At the revPBE+D3(BJ) level, Al2GaP3 [P3m1] shows a calculated bandgap of 1.6 eV.
According to optB88-vdW, ordered WSe1.5S0.5 [Cm] (-3% (100) biaxial strain) has a calculated bandgap of 1.1 eV.
According to PW91, VTiO4 [Cmmm] (+0.5% [001] uniaxial strain) has a calculated bandgap of 0.0 eV.
At the PBE0 level, ordered Sc0.25Al0.75N [P-43m] shows a calculated bandgap of 5.2 eV.